Compound	Symmetry	System	Method	Lowest optical phonon at the zone centre (negative if imaginary) [cm⁻¹]
InGa2As3	#156	-0.8% biaxial strain in the (10-10) plane	GFN1-xTB (tight binding)	23.25